* MgMnSn in #129, spin-polarized, FM: PBEsol electronic density of states near the Fermi level (within about 0.4 eV) 0.647 states/eV per atom, degree of spin polarisation around E$_F$ -22.57 %, maximum site-projected spin moment 2.397 Bohr magnetons
* Ca$_3$SnF$_2$ in #63, at 1 GPa: PBEsol calculated E$_{gap}$ 1.03 eV
* LaNiGe in #194: PBEsol formation energy -0.73 eV atom⁻¹
* Ti2Mo2C3 in R-3m: PBEsol formation energy -0.40 eV atom⁻¹
* TiPdAu in #107, -2% [110] uniaxial strain: PBEsol+DMFT largest persistent d-electron local moment in the paramagnet 0.131 Bohr magnetons, largest unscreened (instantaneous) d-shell local moment 1.609 Bohr magnetons, quasiparticle mass enhancement factor m*/m$_b$ 1.164
* La$_4$PdPt$_3$Si$_4$ in #1, P1-ordered: r²SCAN atomic volume 22.3 Å³/atom
* Ta$_2$SnS$_2$Se$_4$ in #156: rev-vdW-DF2 electronic density of states near the Fermi level (within about 0.2 eV) 0.561 states/eV per atom
* ZrW$_2$AlC$_2$ in #194: LAK (remark: doubtful: it includes the strain energy of another functional's geometry) formation energy -0.31 eV atom⁻¹